{"compound": "V3MoO6", "space_group": "No. 146", "system": "+2.4% equibiaxial strain in (0001), other strain components zero", "method": "DFT (PBEsol)", "remark": "doubtful", "computed VBM–CBM gap [eV]": 0.0}
{"compound": "InGaAlP3", "space_group": "P3m1", "method": "DFT (PBEsol)", "C13 [GPa]": 41.90, "C33 [GPa]": 153.1, "C44 [GPa]": 36.22, "νH": 0.274, "Vickers hardness (empirical model) [GPa]": 6.276, "longitudinal sound velocity vl (polycrystalline) [km s⁻¹]": 5.889}
{"compound": "B1 ZnO", "method": "HSE06 hybrid DFT", "computed direct band gap [eV]": 3.860, "experiment": "ZnO (P63mc): band gap = 3.2 eV (bulk)"}
{"compound": "Mg2SiO4", "space_group": "No. 164", "method": "DFT (PBEsol)", "direction-averaged hole mass mh (harmonic mean) [mₑ]": 3.080}
{"compound": "In2GeSiO7", "space_group": "No. 8", "method": "HSE06@PBE", "computed direct band gap [eV]": 3.957}
{"compound": "Zr2HfCN2", "space_group": "No. 156", "method": "MACE-MPA-0 (machine-learned potential)", "average volume per atom [Å³ per atom]": 12}
{"compound": "Co3Ni4Cu", "space_group": "No. 156", "system": "-2% isotropic strain within the (10-10) plane", "method": "DFT (PBEsol)", "magnetic moment per atom [μB per atom]": 0.9}
{"compound": "PdCu4Al4Sn", "space_group": "No. 8", "system": "+1% isotropic strain within the (001) plane", "method": "DFT (PBEsol)", "first-shell Al bond distance (max.) [Å]": 3.153, "strain perpendicular to the (001) plane [%]": -1.019}
{"compound": "Pb2TiMnO6", "space_group": "No. 123", "method": "r2SCAN+rVV10", "magnetic moment per atom [μB per atom]": 0.3}
{"compound": "ordered AuIn0.5Al1.5", "space_group": "No. 42", "method": "DFT-LDA", "DOS near EF (about ±0.2 eV) [states/eV per atom]": 0.352}
{"compound": "Ta2NbN3", "space_group": "P-62m", "system": "at 8 GPa", "method": "DFT (PBEsol)", "average volume per atom [Å³ per atom]": 11}
{"compound": "LuRuB", "space_group": "P-62m", "system": "-2% biaxial strain in the (0001) plane", "method": "DFT (PBEsol)", "mean in-plane normal stress in the tension-positive convention [GPa]": -5.717}
{"compound": "ordered Ta0.75Nb0.25C", "space_group": "No. 65", "method": "DFT (PBEsol)", "remark": "without LO-TO splitting", "highest Γ-point phonon frequency [cm^-1]": 684}
{"compound": "NaNi2SbO4", "space_group": "No. 129", "method": "PBE+U", "magnetic moment per atom [μB per atom]": 0.5}
{"compound": "NbTiV2Si4", "space_group": "No. 47", "system": "-1% isotropic strain within the (010) plane", "method": "DFT (PBE)", "DOS near EF (about ±0.2 eV) [states/eV per atom]": 0.625}
{"compound": "La2TaNbO8", "space_group": "P2", "system": "-0.5% uniaxial strain along [001]", "method": "PBE0", "computed direct band gap [eV]": 6.037}
{"compound": "TiHf2NbO8", "space_group": "No. 3", "system": "-1.5% strain applied along the [010] axis", "method": "DFT (PBEsol)", "first-shell O bond distance (max.) [Å]": 2.101, "average transverse strain [%]": 0.674}
{"compound": "rocksalt HfB", "space_group": "No. 225", "method": "revPBE", "remark": "without LO-TO splitting", "highest Γ-point phonon frequency [cm^-1]": 446}
{"compound": "Al3Nb3N8", "space_group": "No. 6", "system": "constrained to the Al3V3N8 lattice", "method": "rev-vdW-DF2", "computed VBM–CBM gap [eV]": 1.6}
{"compound": "WMoS2Te2", "system": "2D form", "method": "r2SCAN meta-GGA", "me* [mₑ]": 0.46}
{"compound": "ordered Sn1.5Si1.5N4", "space_group": "No. 6", "method": "PET-OMat-S (machine-learned potential)", "average volume per atom [Å³ per atom]": 14}
{"compound": "rock-salt ZrN", "space_group": "Fm-3m", "method": "DFT (PBEsol)", "DOS near EF (about ±0.2 eV) [states/eV per atom]": 0.334, "average vF [10⁵ m/s]": 10.20}
{"compound": "AuAgBr2", "space_group": "No. 160", "method": "MACE-MPA-0 (machine-learned potential)", "ΔHf [eV/atom]": -0.2}
{"compound": "LiTi2S4", "space_group": "No. 227", "method": "DFT (PBE)", "ΔHf [eV/atom]": -1.4}